{"formula": "H12Si108 model of a-Si:H with 10% H", "case": "reaction Si-Si + HCl → Si-Cl + H-Si of one molecule with one Si-Si bond, for one 2.37 Å bond taken as typical, between an attacked Si with 4 Si nearest neighbours and a leaving Si with 4, at 90°, 96° and 116° to the bond", "xc": "PBE0-D3(BJ) on r²SCAN+rVV10 geometries", "remark": "a learned potential made the glass", "computed band gap at Γ of the host cell before the molecule is added [eV]": 2.33}
{"formula": "monoclinic zirconium(IV) oxide", "sg": "P21/c, no. 14", "case": "Pt_Zr, charge -1, spin 1/2, about C1 symmetry, nucleus: O with 1 Pt at 2.12 Å and 3 Zr at 2.16 to 2.31 Å, 2.12 Å from the atom with the most spin", "xc": "PBEsol on HSE06 geometries", "remark": "this charge is never the stable one", "isotropic part of the ¹⁷O hyperfine tensor [MHz]": -7.17, "electron–nuclear dipolar coupling constant T for ¹⁷O (A∥ = A_iso + 2T) [MHz]": -2.56, "e²qQ/h for ¹⁷O [MHz]": -4.10, "Voronoi spin population of the atom [electrons]": 0.014}